Calculated properties

bond-breaking step that turns adsorbed SiClI2 into adsorbed SiClI plus iodine adatom on Si/Ti-terminated Ti5Si3(0001) | harmonic transition-state theory on r²SCAN+rVV10//rev-vdW-DF2 (remark: the same calculation in rev-vdW-DF2 missed its lab check on barriers; run without spin, with rev-vdW-DF2's change with spin added; the program warned about an electronic state) | log10 k_fwd (s⁻¹) at 200 °C 4.9 | log10 k_fwd (s⁻¹) at 300 °C 6.2 | log10 k_fwd (s⁻¹) at 400 °C 7.2 | log10 of the reverse rate constant in s⁻¹ at 300 °C, per site at unit coverages -7.0
reaction AlH(CH3)2* → AlH(CH3)* + CH3* on the Al/Ir termination of IrAl(110) precovered by CH3 at 7.8 per nm², surface cell area 1.02 nm² | harmonic transition-state theory on optB88-vdW//rev-vdW-DF2 (remark: the same calculation in rev-vdW-DF2 missed its lab check on clean surfaces' barriers; an adsorbed state may be short-lived; the saddle has no imaginary mode on a rigid slab; the surface itself rearranges; the layer rearranges into a higher form than its reference, and a lower one may exist) | log10 k_fwd (s⁻¹) at 200 °C -7.6 | log10 k_fwd (s⁻¹) at 300 °C -4.5 | log10 k_fwd (s⁻¹) at 400 °C -2.3
dissociation of adsorbed CH3CNCH(CH2)CH2 into adsorbed CH2CH(CH2)N and CH3C on the Al-terminated NiAl(100) surface | harmonic transition-state theory on optB88-vdW//rev-vdW-DF2 (remark: the same calculation in rev-vdW-DF2 missed its lab check on barriers) | log10 k_fwd (s⁻¹) at 200 °C 7.5 | log10 k_fwd (s⁻¹) at 300 °C 8.4 | log10 k_fwd (s⁻¹) at 400 °C 9.0 | log10 of the reverse rate constant in s⁻¹ at 300 °C, per site at unit coverages 0.6
surface step NH3* + F* → NH2* + HF* on the (100) face of iridium | harmonic transition-state theory on rev-vdW-DF2 (remark: this method missed its lab check on barriers; a lower minimum lies just before the saddle) | lg(k_f/s⁻¹) at 200 °C, site-normalised, unit coverages 4.5 | lg(k_f/s⁻¹) at 300 °C, site-normalised, unit coverages 5.8 | lg(k_f/s⁻¹) at 400 °C, site-normalised, unit coverages 6.7
the reaction CoF2* → CoF* + F* on Co/Si-terminated CoSi2(110) | harmonic transition-state theory on optB88-vdW//rev-vdW-DF2 (remark: the same calculation in rev-vdW-DF2 missed its lab check on barriers) | log10 k_fwd (s⁻¹) at 200 °C 8.0 | log10 k_fwd (s⁻¹) at 300 °C 9.0 | log10 k_fwd (s⁻¹) at 400 °C 9.7 | log10 of the reverse rate constant in s⁻¹ at 300 °C, per site at unit coverages -0.1
reaction Ru(cymene)(chd)* → Ru(cyclo[CH2CHCHCHCHCH])(cymene)* + H* on Ru(10-15), chd: 1,3-cyclohexadiene, cymene: p-cymene | harmonic transition-state theory on rev-vdW-DF2 (remark: this method missed its lab check on barriers; an adsorbate's ring lies on the surface, and has nearly left its metal) | log10 k_fwd (s⁻¹) at 200 °C 13.0 | log10 k_fwd (s⁻¹) at 300 °C 13.0 | log10 k_fwd (s⁻¹) at 400 °C 13.0 | log10 of the reverse rate constant in s⁻¹ at 300 °C, per site at unit coverages 7.1
the reaction Al(iPr-amd)(CH3)2* → Al(iPr-amd)(CH3)* + CH3* on Al/Cu-terminated θ-CuAl2(101), iPr-amd: N,N'-diisopropylacetamidinate | harmonic transition-state theory on rev-vdW-DF2 (remark: this method missed its lab check on barriers; an earlier saddle may be higher; no saddle was found on the path) | log10 k_fwd (s⁻¹) at 200 °C 9.9 | log10 k_fwd (s⁻¹) at 300 °C 10.6 | log10 k_fwd (s⁻¹) at 400 °C 11.0 | log10 of the reverse rate constant in s⁻¹ at 300 °C, per site at unit coverages 5.1 | log10 of the reaction probability per incident gas molecule at 300 °C -1.5
the reaction AlH3(N(CH3)3)* → AlH2(N(CH3)3)* + H* on Al/Rh-terminated RhAl(110) precovered with 15.8 Rh per nm², 1.01 nm² cell | harmonic transition-state theory on rev-vdW-DF2 (remark: this method missed its lab check on clean surfaces' barriers; an adsorbed state may be short-lived; it may split as it lands; may be too fast, as any rise to the separated fragments isn't counted) | log10 k_fwd (s⁻¹) at 200 °C 13.0 | log10 k_fwd (s⁻¹) at 300 °C 13.0 | log10 k_fwd (s⁻¹) at 400 °C 13.0
reaction NiCp(NO)* → Ni(Cp)* + NO* on Ni/Si-terminated NiSi(111) precovered with 2.6 H per nm², surface cell area 1.16 nm² | harmonic transition-state theory on r²SCAN+rVV10//rev-vdW-DF2 (remark: the same calculation in rev-vdW-DF2 missed its lab check on clean surfaces' barriers; the layer rearranges into a higher form than its reference, and a lower one may exist; may be too fast, as any rise to the separated fragments isn't counted) | log10 k_fwd (s⁻¹) at 200 °C 8.5 | log10 k_fwd (s⁻¹) at 300 °C 9.3 | log10 k_fwd (s⁻¹) at 400 °C 9.8 | log10 of the reactive sticking probability at 300 °C, assuming no blocking by the layer 0.0
elementary step Si2H6* → SiH3SiH2* + H* on Br-covered Mo(110) with 3.6 preadsorbed Br atoms per nm², surface cell area 1.12 nm² | harmonic transition-state theory on RPBE//rev-vdW-DF2 (remark: an adsorbate has partly split; it may split as it lands; may be too fast, as any rise to the separated fragments isn't counted; a reactant or product has no intact minimum; further bonds break past the saddle) | log10 k_fwd (s⁻¹) at 200 °C 13.0 | log10 k_fwd (s⁻¹) at 300 °C 13.1 | log10 k_fwd (s⁻¹) at 400 °C 13.1
cyclo[CH2CH2CH2CH2CH2CH]* → cyclo[CH2CH2CH2CH2CHCH]* + H* on the Si/Ti-terminated C54-TiSi2(131) surface (axes a < b < c) | harmonic transition-state theory on rev-vdW-DF2 (remark: this method missed its lab check on barriers) | log10 k_fwd (s⁻¹) at 200 °C 6.9 | log10 k_fwd (s⁻¹) at 300 °C 8.1 | log10 k_fwd (s⁻¹) at 400 °C 9.0 | log10 of the reverse rate constant in s⁻¹ at 300 °C, per site at unit coverages 10.3
reaction AlCpI* → Al(Cp)* + I* on Al-terminated Ni2Al3(10-11) | harmonic transition-state theory on optB88-vdW//rev-vdW-DF2 (remark: the same calculation in rev-vdW-DF2 missed its lab check on barriers) | log10 k_fwd (s⁻¹) at 200 °C 11.1 | log10 k_fwd (s⁻¹) at 300 °C 11.3 | log10 k_fwd (s⁻¹) at 400 °C 11.5 | log10 of the reverse rate constant in s⁻¹ at 300 °C, per site at unit coverages 8.7
splitting of Zn(C2H5)2* into Zn(C2H5)* and C2H5* on the (111) face of rhodium with preadsorbed zinc at 15.9 × 10¹⁴ cm⁻², surface cell area 1.01 nm² | harmonic transition-state theory on optB88-vdW//rev-vdW-DF2 (remark: the same calculation in rev-vdW-DF2 missed its lab check on clean surfaces' barriers; may be too fast, as any rise to the separated fragments isn't counted) | log10 k_fwd (s⁻¹) at 200 °C 9.6 | log10 k_fwd (s⁻¹) at 300 °C 10.0 | log10 k_fwd (s⁻¹) at 400 °C 10.3 | log10 of the reaction probability per incident gas molecule at 300 °C -1.4
the reaction Al(acac)(CH3)2* → Al(CH3)2* + acac* on Pt(111), acac: acetylacetonate | harmonic transition-state theory on r²SCAN+rVV10//rev-vdW-DF2 (remark: the same calculation in rev-vdW-DF2 missed its lab check on barriers; a bond is so stretched that an adsorbate may be little more than its pieces; a reactant or product has no intact minimum; further bonds break past the saddle) | log10 k_fwd (s⁻¹) at 200 °C 6.3 | log10 k_fwd (s⁻¹) at 300 °C 7.8 | log10 k_fwd (s⁻¹) at 400 °C 8.8
decomposition of Al(CH3)2* to Al(CH3)* + CH3* on the (110) face of CoAl terminated by both aluminum and cobalt and carrying 14.3 Al adatoms per square nanometer, surface cell area 0.91 nm² | harmonic transition-state theory on RPBE//rev-vdW-DF2 (remark: an adsorbed state may be short-lived; no saddle, as the path falls straight to the products) | log10 k_fwd (s⁻¹) at 200 °C 12.3 | log10 k_fwd (s⁻¹) at 300 °C 12.3 | log10 k_fwd (s⁻¹) at 400 °C 12.2
reaction Hf(N(CH3)2)Cp(NH)* + H* → HfCp(NH)* + HN(CH3)2* on Hf/N-terminated HfN(100) | harmonic transition-state theory on RPBE//rev-vdW-DF2 (remark: a lower minimum lies just before the saddle) | lg(k_f/s⁻¹) at 200 °C, site-normalised, unit coverages -6.5 | lg(k_f/s⁻¹) at 300 °C, site-normalised, unit coverages -3.0 | lg(k_f/s⁻¹) at 400 °C, site-normalised, unit coverages -0.5